Relaxed structures from a DFT study of a Ge dangling bond (backed by three Ge) near the interface of GeO2 on Ge(001)

They can include metastable forms and reference structures, such as a clean host or a free molecule. Learned potentials proposed many of the starting structures, and made any amorphous part.

A reaction's end (Ge124H8NO63, net moment 1 μB), relaxed in r2SCAN:
196
Lattice="11.3532 0 0 0 11.3532 0 0.4811 -0.3806 28.5721" pbc="T T T"
O 4.919 5.075 0.172
O 5.855 0.584 0.624
O 3.176 2.903 0.787
O 8.56 8.253 0.783
H 11.111 5.451 1.008
Ge 9.746 9.482 1.337
Ge 7.253 1.397 1.393
Ge 1.973 1.746 1.442
Ge 1.819 7.293 1.365
Ge 4.262 4.111 1.527
Ge 10.161 4.38 1.541
Ge 3.632 9.008 1.596
Ge 7.473 7.13 1.698
Ge 3.049 11.237 2.642
Ge 0.115 8.397 2.742
Ge 8.611 11.195 2.7
Ge 0.166 2.783 2.772
Ge 5.908 2.847 2.833
Ge 2.891 5.61 2.843
Ge 5.719 8.375 2.818
Ge 8.742 5.606 3.059
Ge 4.472 1.29 4.147
Ge 10.08 1.274 4.116
Ge 1.532 9.908 4.136
Ge 7.167 9.857 4.186
Ge 1.523 4.177 4.268
Ge 7.25 4.19 4.345
Ge 4.393 6.933 4.287
Ge 10.172 7.053 4.343
Ge 3.018 2.723 5.572
Ge 8.708 2.704 5.616
Ge 2.958 8.449 5.585
Ge 8.64 8.473 5.617
Ge 0.128 11.27 5.608
Ge 5.84 -0.071 5.653
Ge 0.19 5.597 5.735
Ge 5.807 5.573 5.736
Ge 1.57 1.337 7.006
Ge 4.396 9.845 7.027
Ge 7.28 1.323 7.066
Ge 4.389 4.122 7.088
Ge 10.09 4.147 7.064
Ge 1.61 7.031 7.093
Ge 7.253 7.04 7.057
Ge 10.066 9.863 7.059
Ge 2.975 -0.085 8.423
Ge 8.662 5.594 8.44
Ge 8.678 -0.08 8.504
Ge 0.179 2.744 8.464
Ge 5.848 2.731 8.474
Ge 3.011 5.59 8.501
Ge 0.146 8.432 8.465
Ge 5.824 8.439 8.466
Ge 4.396 1.312 9.859
Ge 10.123 1.334 9.902
Ge 1.578 4.16 9.906
Ge 7.259 4.188 9.863
Ge 4.443 7.008 9.909
Ge 10.078 6.994 9.875
Ge 1.588 9.845 9.858
Ge 7.239 9.849 9.906
Ge 0.196 -0.112 11.293
Ge 5.776 -0.099 11.296
Ge 3.02 2.735 11.31
Ge 8.705 2.805 11.264
Ge 5.848 5.566 11.313
Ge 11.496 5.583 11.297
Ge 8.662 8.408 11.304
Ge 3.017 8.454 11.287
Ge 7.202 1.409 12.585
Ge 1.631 1.274 12.726
Ge 4.422 4.164 12.749
Ge 1.589 7.019 12.658
Ge 7.239 6.988 12.736
Ge 10.128 9.818 12.692
Ge 10.105 4.176 12.758
Ge 4.385 9.851 12.787
Ge 8.621 -0.027 13.89
Ge 11.577 2.702 14.09
Ge 2.967 5.61 14.099
Ge 11.583 8.395 14.138
Ge 5.853 2.733 14.155
Ge 8.682 5.62 14.17
Ge 5.788 8.384 14.158
Ge 2.998 -0.096 14.284
Ge 7.317 9.874 15.328
Ge 10.071 1.251 15.359
Ge 1.633 4.126 15.509
Ge 7.262 4.18 15.569
Ge 4.286 7.025 15.623
Ge 10.185 6.969 15.579
Ge 4.529 1.274 15.67
Ge 1.564 9.788 15.726
Ge 9.168 8.948 16.577
Ge 10.889 10.767 16.711
Ge 8.955 2.886 16.762
Ge 6.03 -0.22 16.925
Ge 3.346 3.044 16.93
Ge 11.358 5.268 16.905
Ge 5.644 5.463 16.898
O 10.109 4.087 17.325
Ge 2.964 8.407 17.267
O 4.488 4.27 17.553
H 6.913 0.623 17.841
O 6.398 6.424 18.2
O 8.406 8.828 18.192
O 10.791 0.161 18.337
O 8.468 2.151 18.308
H 0.581 5.621 18.256
O 2.55 2.452 18.403
Ge 4.709 9.71 18.404
O 2.099 7.428 18.553
O 10.684 7.485 19.349
O 3.937 11.042 19.287
O 6.733 3.881 19.554
Ge 9.202 8.39 19.68
O 5.5 8.722 19.665
O 1.11 9.739 19.672
Ge 8.253 3.012 19.797
Ge 6.365 7.205 19.767
Ge 0.972 7.999 19.775
Ge 11.07 10.783 19.884
Ge 2.622 2.95 20.071
O 9.621 4.022 20.172
O 3.85 4.162 20.332
O 1.125 3.748 20.454
O 7.967 7.46 20.471
O 9.725 9.839 20.525
Ge 5.52 4.387 20.73
Ge 3.971 0.21 20.937
O 11.485 0.735 20.929
O 5.668 6.113 20.967
O 2.876 1.553 21.086
O 8.059 1.875 21.11
Ge 10.958 3.892 21.286
O 5.611 0.652 21.359
O 1.304 7.567 21.439
O 3.495 10.246 21.974
Ge 6.609 1.878 22.087
O 10.907 5.422 22.085
O 5.909 3.484 22.185
Ge 11.201 1.085 22.61
O 10.671 2.743 22.563
O 5.69 8.415 22.598
Ge 0.48 6.72 22.738
O 10.003 0.004 23.225
Ge 4.442 9.502 23.227
O 1.259 0.924 23.632
O 3.378 2.812 23.611
O 10.522 7.572 23.581
O 7.079 1.471 23.703
O 7.742 6.454 23.695
O 1.756 6.222 23.833
Ge 6.143 7.182 23.784
H 3.892 3.503 24.046
O 4.714 6.138 24.004
O 3.272 8.619 24.187
O 5.092 10.8 24.214
Ge 2.062 2.17 24.553
Ge 9.299 6.746 24.55
Ge 3.202 6.909 24.564
Ge 6.641 0.089 24.656
O 0.921 3.454 24.844
O 8.004 10.336 24.752
Ge 9.603 -0.239 24.916
O 9.992 5.221 25.05
O 6.093 8.242 25.196
O 10.751 9.952 25.516
H 9.551 1.027 25.742
O 2.771 1.388 25.944
Ge 11.155 4.234 25.915
O 8.879 7.749 25.953
O 6.499 0.769 26.274
O 3.035 6.635 26.291
Ge 7.248 8.083 26.484
O 10.27 2.965 26.742
O 11.751 7.664 26.782
O 1.906 9.968 26.8
Ge 11.594 9.392 26.915
Ge 2.679 0.149 27.145
O 0.761 5.014 27.148
O 6.583 6.666 27.266
Ge 1.62 6.533 27.407
O 6.89 9.497 27.495
Ge 6.03 -0.273 27.569
H 3.785 8.823 27.635
O 4.284 10.911 27.556
O 8.009 4.245 27.698
H 4.472 7.354 27.969
H 5.393 8.706 27.977
Ge 9.34 3.207 28.225
N 4.468 8.343 28.22
O 10.809 9.863 28.407
O 1.765 0.772 28.492
Ge 6.989 5.445 28.478
O 8.66 1.611 28.569

A reaction's end (Ge124H8NO63, net moment 1 μB), relaxed in r2SCAN:
196
Lattice="11.3532 0 0 0 11.3532 0 0.4811 -0.3806 28.5721" pbc="T T T"
O 4.99 5.019 0.153
O 5.9 0.142 0.719
O 8.673 8.263 0.749
O 3.104 3.037 0.776
H 11.061 5.367 0.883
H 2.822 8.283 1.098
Ge 1.756 7.179 1.218
Ge 9.815 9.53 1.306
Ge 7.208 1.314 1.415
Ge 1.94 1.857 1.437
Ge 4.288 4.132 1.518
Ge 10.141 4.339 1.532
Ge 4.776 10.174 1.613
Ge 7.569 7.178 1.677
Ge 0.183 8.408 2.664
Ge 8.708 11.233 2.713
Ge 3.03 0.072 2.757
Ge 0.19 2.845 2.82
Ge 5.884 2.822 2.826
Ge 2.951 5.683 2.786
Ge 5.964 8.496 2.922
Ge 8.785 5.627 3.05
Ge 10.129 1.332 4.144
Ge 1.589 9.894 4.105
Ge 4.409 7.073 4.212
Ge 4.482 1.387 4.265
Ge 7.271 4.203 4.303
Ge 1.577 4.273 4.261
Ge 10.241 7.087 4.314
Ge 7.34 9.946 4.313
Ge 8.716 2.738 5.627
Ge 3.025 2.824 5.628
Ge 2.995 8.497 5.602
Ge 0.175 11.276 5.582
Ge 5.88 -0.028 5.697
Ge 0.229 5.647 5.739
Ge 5.818 5.632 5.651
Ge 8.758 8.49 5.671
Ge 1.592 1.362 7.004
Ge 7.285 7.054 7.03
Ge 7.312 1.368 7.104
Ge 4.434 4.211 7.093
Ge 10.12 4.18 7.059
Ge 1.65 7.067 7.11
Ge 4.435 9.876 7.054
Ge 10.149 9.898 7.098
Ge 2.997 -0.057 8.435
Ge 8.676 5.606 8.437
Ge 8.702 -0.07 8.516
Ge 0.185 2.751 8.465
Ge 5.86 2.772 8.482
Ge 3.028 5.614 8.521
Ge 0.187 8.447 8.496
Ge 5.857 8.442 8.468
Ge 4.413 1.342 9.87
Ge 10.139 1.343 9.92
Ge 1.594 4.163 9.911
Ge 7.28 4.204 9.878
Ge 4.468 7.021 9.924
Ge 10.092 7.005 9.881
Ge 1.619 9.864 9.881
Ge 7.264 9.854 9.918
Ge 0.204 -0.111 11.311
Ge 5.779 -0.102 11.292
Ge 3.019 2.733 11.325
Ge 8.708 2.8 11.276
Ge 5.858 5.567 11.33
Ge 11.496 5.573 11.297
Ge 8.67 8.401 11.318
Ge 3.033 8.455 11.302
Ge 7.205 1.398 12.592
Ge 1.637 1.269 12.747
Ge 1.594 7.009 12.659
Ge 10.135 9.81 12.707
Ge 4.428 4.157 12.763
Ge 10.11 4.168 12.769
Ge 7.251 6.981 12.756
Ge 4.397 9.85 12.799
Ge 8.618 -0.042 13.901
Ge 11.569 2.684 14.105
Ge 2.963 5.596 14.11
Ge 11.584 8.372 14.15
Ge 5.852 2.712 14.165
Ge 8.679 5.594 14.188
Ge 5.785 8.366 14.167
Ge 2.992 -0.119 14.298
Ge 7.314 9.854 15.337
Ge 10.063 1.232 15.379
Ge 1.628 4.108 15.52
Ge 7.261 4.15 15.591
Ge 10.186 6.941 15.592
Ge 4.284 7.007 15.636
Ge 4.53 1.248 15.677
Ge 1.562 9.763 15.744
Ge 9.161 8.918 16.585
Ge 10.881 10.738 16.717
Ge 8.943 2.849 16.802
Ge 3.341 3.014 16.929
Ge 11.348 5.233 16.925
Ge 5.634 5.432 16.907
Ge 6.021 11.1 16.938
Ge 2.947 8.368 17.278
O 10.109 4.043 17.352
O 4.471 4.246 17.56
H 6.9 0.588 17.859
O 6.401 6.37 18.217
O 8.398 8.785 18.197
O 10.775 0.129 18.341
O 8.448 2.106 18.344
H 0.574 5.585 18.275
O 2.557 2.4 18.398
Ge 4.695 9.672 18.409
O 2.088 7.38 18.562
O 3.94 11.018 19.289
O 10.669 7.438 19.371
O 6.677 3.806 19.576
Ge 9.187 8.349 19.689
O 5.481 8.676 19.667
O 1.094 9.693 19.656
Ge 8.201 2.954 19.839
Ge 6.347 7.16 19.778
Ge 0.961 7.955 19.781
Ge 11.06 10.741 19.884
Ge 2.596 2.908 20.064
O 9.558 3.986 20.193
O 3.806 4.133 20.348
O 1.076 3.683 20.4
O 7.948 7.427 20.483
O 9.714 9.801 20.526
Ge 5.478 4.341 20.754
Ge 3.943 0.17 20.944
O 11.495 0.688 20.924
O 5.647 6.068 20.975
O 2.853 1.517 21.087
O 8.01 1.838 21.173
Ge 10.928 3.845 21.263
O 5.571 0.606 21.411
O 1.307 7.535 21.447
O 3.441 10.187 21.948
O 10.911 5.381 22.048
Ge 6.556 1.837 22.152
O 5.859 3.449 22.218
O 10.648 2.699 22.541
Ge 11.202 1.05 22.6
O 5.636 8.362 22.593
Ge 0.479 6.667 22.727
O 10.015 -0.038 23.209
Ge 4.382 9.447 23.207
O 1.259 0.93 23.628
O 3.297 2.889 23.555
O 7.702 6.401 23.631
O 10.507 7.497 23.567
O 6.97 1.44 23.789
O 1.737 6.165 23.841
Ge 6.118 7.148 23.783
H 3.873 3.513 24.012
O 4.697 6.095 24.024
O 3.224 8.564 24.183
O 5.027 10.73 24.204
Ge 2.011 2.226 24.521
Ge 9.261 6.647 24.484
Ge 3.182 6.858 24.567
O 7.976 10.271 24.601
Ge 6.583 -0.011 24.681
O 0.83 3.468 24.813
Ge 9.545 -0.293 24.878
O 9.898 5.097 24.973
O 6.122 8.195 25.202
O 10.704 9.921 25.518
H 9.443 0.963 25.715
Ge 11.069 4.201 25.908
O 8.896 7.577 25.931
O 2.686 1.567 25.976
O 6.369 0.496 26.339
O 3.023 6.581 26.297
Ge 7.311 8.051 26.473
O 10.235 2.922 26.785
O 0.47 7.755 26.829
O 1.913 10.14 26.777
Ge 11.635 9.482 26.902
O 0.648 5.064 27.112
Ge 2.62 0.342 27.19
O 7.29 9.545 27.35
Ge 1.603 6.518 27.363
O 6.514 6.763 27.375
Ge 5.864 10.681 27.55
O 8.095 4.374 27.7
O 4.219 0.077 27.796
H 3.93 9.137 28.138
Ge 9.264 3.163 28.241
H 5.294 8.183 28.229
N 4.911 9.118 28.397
O 10.86 9.954 28.404
O 1.64 0.914 28.529
O 8.398 1.627 28.519
Ge 6.997 5.496 28.498

A reaction's end (Ge124H8NO63, net moment 1 μB), relaxed in r2SCAN:
196
Lattice="11.3532 0 0 0 11.3532 0 0.4811 -0.3806 28.5721" pbc="T T T"
O 0.783 1.554 0.136
O 5.015 4.856 0.101
Ge 2.946 9.931 0.503
O 6.037 0.242 0.668
O 3.099 2.91 0.842
O 8.642 8.135 0.847
H 11.184 5.417 0.953
Ge 1.947 7.554 1.004
Ge 7.276 1.353 1.364
Ge 9.772 9.426 1.369
Ge 4.243 4.098 1.518
Ge 10.224 4.381 1.538
Ge 1.827 1.866 1.553
Ge 7.516 7.071 1.777
H 5.132 9.246 1.95
Ge 3.029 -0.016 2.613
Ge 0.24 8.389 2.636
Ge 2.917 5.762 2.684
Ge 8.716 11.241 2.698
Ge 5.911 2.825 2.793
Ge 0.184 2.926 2.949
Ge 5.927 8.428 2.977
Ge 8.828 5.584 3.089
Ge 1.593 9.912 4.08
Ge 4.509 1.319 4.151
Ge 10.138 1.316 4.167
Ge 4.402 6.998 4.226
Ge 7.289 4.163 4.314
Ge 1.652 4.33 4.291
Ge 10.299 7.066 4.303
Ge 7.338 9.936 4.266
Ge 0.211 -0.073 5.596
Ge 3.077 2.779 5.579
Ge 3.006 8.493 5.582
Ge 8.782 8.491 5.632
Ge 5.889 -0.043 5.666
Ge 8.729 2.713 5.652
Ge 5.846 5.61 5.666
Ge 0.268 5.653 5.773
Ge 1.634 1.366 7
Ge 7.317 7.057 7.015
Ge 4.451 9.868 7.035
Ge 7.305 1.352 7.103
Ge 4.455 4.177 7.081
Ge 10.144 4.175 7.063
Ge 1.666 7.091 7.125
Ge 10.159 9.895 7.085
Ge 3.03 -0.057 8.434
Ge 8.707 5.618 8.438
Ge 8.724 -0.065 8.515
Ge 0.226 2.76 8.464
Ge 5.885 2.776 8.498
Ge 3.062 5.622 8.512
Ge 5.888 8.45 8.454
Ge 0.207 8.472 8.513
Ge 4.433 1.348 9.879
Ge 10.169 1.354 9.912
Ge 1.621 4.183 9.912
Ge 7.31 4.219 9.88
Ge 4.501 7.032 9.916
Ge 10.116 7.019 9.89
Ge 1.647 9.885 9.891
Ge 7.286 9.858 9.917
Ge 0.234 -0.088 11.319
Ge 5.819 -0.079 11.301
Ge 3.047 2.759 11.338
Ge 8.75 2.824 11.276
Ge 5.89 5.587 11.334
Ge 11.53 5.598 11.311
Ge 8.703 8.425 11.334
Ge 3.066 8.47 11.303
Ge 7.25 1.423 12.595
Ge 1.625 7.038 12.673
Ge 10.166 9.84 12.725
Ge 1.649 1.302 12.76
Ge 4.459 4.188 12.773
Ge 10.14 4.191 12.781
Ge 7.281 6.997 12.766
Ge 4.426 9.872 12.797
Ge 8.659 -0.003 13.926
Ge 11.584 2.713 14.139
Ge 2.989 5.627 14.126
Ge 5.902 2.749 14.163
Ge 8.716 5.62 14.21
Ge 0.261 8.403 14.17
Ge 5.824 8.4 14.17
Ge 3.025 -0.08 14.294
Ge 7.35 9.884 15.345
Ge 10.07 1.279 15.438
Ge 1.647 4.142 15.541
Ge 7.299 4.173 15.619
Ge 10.216 6.971 15.623
Ge 4.316 7.053 15.633
Ge 4.57 1.29 15.658
Ge 1.587 9.817 15.748
Ge 9.196 8.961 16.607
Ge 10.912 10.789 16.762
Ge 6.054 -0.204 16.927
Ge 8.945 2.878 16.907
Ge 3.384 3.05 16.918
Ge 5.664 5.476 16.899
Ge 11.367 5.253 16.968
Ge 2.992 8.436 17.273
O 10.131 4.068 17.425
O 4.494 4.298 17.559
H 6.937 0.642 17.839
O 6.453 6.415 18.197
O 8.42 8.854 18.216
H 0.613 5.605 18.308
O 10.779 0.181 18.39
O 8.416 2.141 18.45
O 2.633 2.384 18.379
Ge 4.73 9.747 18.419
O 2.111 7.424 18.518
O 4.016 -0.246 19.309
O 10.691 7.485 19.327
O 6.606 3.833 19.618
O 1.121 9.736 19.596
Ge 0.984 8 19.738
Ge 9.214 8.387 19.697
O 5.537 8.746 19.655
Ge 6.374 7.215 19.752
Ge 11.096 10.774 19.922
Ge 2.575 2.929 20.031
Ge 8.112 2.973 19.954
O 0.985 3.585 20.267
O 9.486 3.982 20.291
O 3.713 4.223 20.337
O 7.972 7.452 20.475
O 9.761 9.815 20.562
Ge 5.39 4.436 20.747
O 5.586 6.162 20.923
Ge 3.93 0.215 20.975
O 11.577 0.667 21.005
O 2.87 1.587 21.106
Ge 10.926 3.822 21.258
O 7.885 1.948 21.362
O 1.325 7.621 21.41
O 5.514 0.659 21.565
O 10.999 5.416 21.902
O 3.403 10.18 21.899
O 5.732 3.601 22.248
Ge 6.391 1.979 22.298
O 10.729 2.711 22.588
Ge 11.316 1.068 22.682
Ge 0.548 6.666 22.661
O 5.659 8.484 22.69
Ge 4.302 9.488 23.216
O 10.177 -0.081 23.281
O 7.745 6.481 23.548
O 10.583 7.437 23.567
O 1.398 1.021 23.667
O 1.863 6.105 23.664
O 3.513 2.798 23.77
Ge 6.193 7.257 23.837
O 6.589 1.676 24.006
O 4.799 6.18 24.074
H 4.063 3.456 24.21
O 3.198 8.555 24.199
O 7.729 10.517 24.287
O 4.792 10.792 24.266
Ge 9.321 6.512 24.387
Ge 3.206 6.833 24.527
Ge 6.326 0.095 24.719
Ge 2.119 2.267 24.66
O 9.923 4.897 24.665
Ge 9.329 -0.277 24.797
O 1.037 3.61 24.894
O 6.375 8.224 25.308
O 9.877 9.602 25.58
H 9.298 0.962 25.664
Ge 11.086 4.266 25.823
O 9.021 7.11 26.02
O 2.64 1.633 26.203
O 2.975 6.487 26.224
O 0.586 -0.267 26.302
O 0.831 8.163 26.367
O 6.212 0.266 26.471
Ge 7.548 7.839 26.553
O 10.35 2.966 26.749
Ge 11.196 9.546 26.709
O 11.676 5.458 26.958
H 4.554 9.057 27.009
Ge 1.86 0.468 27.228
Ge 1.509 6.754 27.223
O 7.777 9.343 27.437
O 6.575 6.715 27.483
O 8.16 4.342 27.715
Ge 6.429 10.427 27.709
O 2.996 10.573 27.663
N 5.017 9.145 27.919
H 5.442 8.227 28.1
Ge 9.401 3.185 28.228
O 10.888 9.685 28.422
O 8.597 1.626 28.507
Ge 7.01 5.372 28.563

A reaction's end (Ge124H8NO63, net moment 1 μB), relaxed in r2SCAN:
196
Lattice="11.3532 0 0 0 11.3532 0 0.4811 -0.3806 28.5721" pbc="T T T"
O 5.02 4.918 0.17
H 1.636 10.066 0.395
O 5.851 0.544 0.641
O 8.647 8.234 0.756
Ge 2.91 9.301 0.829
O 3.197 2.888 0.863
H 11.173 5.415 1.032
Ge 1.799 7.186 1.316
Ge 9.818 9.48 1.306
Ge 7.263 1.358 1.367
Ge 2.006 1.706 1.471
Ge 10.199 4.357 1.539
Ge 4.331 4.064 1.561
Ge 7.486 7.196 1.677
Ge 3.139 11.152 2.631
Ge 0.139 8.333 2.718
Ge 8.673 11.19 2.682
Ge 0.209 2.786 2.808
Ge 2.993 5.643 2.812
Ge 5.776 8.573 2.754
Ge 5.957 2.793 2.854
Ge 8.754 5.605 3.036
Ge 10.117 1.279 4.115
Ge 1.573 9.865 4.1
Ge 4.526 1.242 4.154
Ge 1.595 4.211 4.24
Ge 4.469 7.052 4.191
Ge 7.269 9.853 4.211
Ge 7.281 4.189 4.332
Ge 10.193 7.031 4.334
Ge 3.056 2.717 5.557
Ge 8.74 2.707 5.622
Ge 2.999 8.45 5.576
Ge 0.17 11.248 5.58
Ge 0.234 5.591 5.727
Ge 5.83 5.612 5.676
Ge 8.715 8.461 5.655
Ge 5.911 11.263 5.669
Ge 1.6 1.328 6.984
Ge 7.279 7.038 7.045
Ge 4.434 9.842 7.025
Ge 7.314 1.334 7.078
Ge 4.431 4.142 7.051
Ge 10.13 4.147 7.059
Ge 1.647 7.033 7.084
Ge 10.126 9.867 7.074
Ge 3.01 -0.082 8.419
Ge 8.691 5.591 8.437
Ge 8.711 -0.082 8.51
Ge 0.208 2.731 8.46
Ge 5.876 2.749 8.47
Ge 3.036 5.578 8.493
Ge 0.191 8.428 8.479
Ge 5.851 8.433 8.469
Ge 4.419 1.326 9.854
Ge 10.149 1.334 9.91
Ge 1.6 4.155 9.903
Ge 7.286 4.193 9.868
Ge 4.466 7 9.907
Ge 10.1 6.996 9.875
Ge 7.263 9.847 9.907
Ge 1.622 9.851 9.865
Ge 0.217 -0.114 11.304
Ge 5.795 -0.096 11.293
Ge 3.036 2.734 11.316
Ge 8.724 2.803 11.273
Ge 5.867 5.565 11.323
Ge 11.513 5.578 11.299
Ge 3.037 8.445 11.293
Ge 8.683 8.407 11.31
Ge 7.217 1.407 12.59
Ge 1.645 1.277 12.736
Ge 1.6 7.019 12.667
Ge 7.258 6.989 12.745
Ge 10.141 9.818 12.703
Ge 4.434 4.163 12.757
Ge 10.121 4.178 12.767
Ge 4.403 9.852 12.788
Ge 8.633 -0.027 13.902
Ge 11.587 2.7 14.104
Ge 2.976 5.607 14.111
Ge 5.861 2.728 14.161
Ge 8.695 5.621 14.185
Ge 5.8 8.383 14.165
Ge 11.589 8.394 14.155
Ge 3.005 -0.101 14.292
Ge 7.318 9.881 15.34
Ge 10.076 1.253 15.376
Ge 1.635 4.129 15.527
Ge 7.264 4.178 15.573
Ge 4.291 7.029 15.632
Ge 10.188 6.977 15.606
Ge 4.533 1.273 15.679
Ge 1.562 9.797 15.742
Ge 9.167 8.965 16.599
Ge 8.944 2.879 16.775
Ge 10.893 10.786 16.754
Ge 3.344 3.039 16.947
Ge 11.354 5.263 16.931
Ge 5.648 5.46 16.902
Ge 6.019 11.125 16.944
O 10.104 4.077 17.327
Ge 2.958 8.409 17.275
O 4.489 4.269 17.553
H 6.904 0.617 17.855
O 6.421 6.406 18.201
O 8.378 8.869 18.202
O 8.438 2.125 18.304
H 0.573 5.595 18.288
O 10.784 0.191 18.374
O 2.558 2.434 18.418
Ge 4.697 9.701 18.427
O 2.074 7.429 18.543
O 10.656 7.521 19.285
O 3.919 11.008 19.335
O 6.717 3.851 19.561
O 1.099 9.755 19.635
Ge 9.184 8.417 19.681
O 5.49 8.695 19.666
Ge 8.223 2.962 19.812
Ge 6.368 7.188 19.769
Ge 0.939 8.017 19.753
Ge 11.075 10.804 19.923
Ge 2.616 2.93 20.092
O 9.615 3.94 20.156
O 3.841 4.151 20.328
O 1.115 3.723 20.465
O 7.965 7.468 20.472
O 9.726 9.848 20.543
Ge 5.509 4.368 20.739
Ge 3.936 0.168 20.99
O 11.517 0.719 20.999
O 5.672 6.095 20.964
O 2.869 1.537 21.109
O 8.014 1.828 21.127
Ge 10.941 3.872 21.287
O 5.576 0.6 21.418
O 1.21 7.621 21.43
O 10.84 5.445 21.987
O 3.422 10.224 22.036
Ge 6.569 1.847 22.118
O 5.89 3.463 22.19
O 10.669 2.752 22.594
O 5.612 8.408 22.612
Ge 11.234 1.103 22.682
Ge 0.392 6.726 22.705
O 10.059 -0.01 23.276
Ge 4.363 9.462 23.292
O 3.338 2.97 23.54
O 7.677 6.432 23.649
O 10.435 7.552 23.573
O 1.287 1.032 23.721
O 1.696 6.194 23.731
O 6.992 1.467 23.751
Ge 6.078 7.146 23.764
O 4.664 6.074 23.917
H 3.928 3.608 23.959
O 3.23 8.535 24.264
O 5.009 10.764 24.279
Ge 9.209 6.722 24.544
Ge 3.144 6.794 24.52
Ge 2.094 2.331 24.576
Ge 6.572 0.06 24.684
O 7.935 10.311 24.661
Ge 9.536 -0.303 24.929
O 0.951 3.605 24.888
O 9.932 5.196 25
O 6.002 8.172 25.201
O 10.512 9.772 25.581
H 9.486 0.948 25.78
Ge 11.119 4.306 25.937
O 2.888 1.683 25.997
O 8.752 7.639 25.983
O 2.978 6.229 26.166
O 6.466 0.687 26.319
O 1.706 10.444 26.401
Ge 7.127 8.03 26.519
O 10.305 2.968 26.741
O 0.726 7.835 26.734
Ge 11.649 9.509 26.858
H 4.141 8.888 27.028
Ge 2.668 0.358 27.094
O 0.553 5.188 27.22
O 6.463 6.613 27.302
Ge 1.714 6.528 27.388
O 6.878 9.46 27.503
O 4.202 -0.356 27.593
Ge 5.967 10.983 27.605
O 8.121 4.329 27.705
H 4.705 7.523 27.821
N 4.027 8.276 27.822
Ge 9.374 3.2 28.221
O 10.921 9.889 28.413
O 1.76 0.873 28.497
O 8.637 1.626 28.549
Ge 7.005 5.437 28.494
